Computed values

CaLaIr4Ga4 (P4/mmm) | r²SCAN | 4s orbital population per Ga atom (occupied states): 1.1 | E_F-referenced center of mass of the occupied Ga 4s partial DOS: -7.23 eV | 4p orbital population per Ga atom (occupied states): 2.3 | E_F-referenced center of mass of the occupied Ga 4p partial DOS: -3.27 eV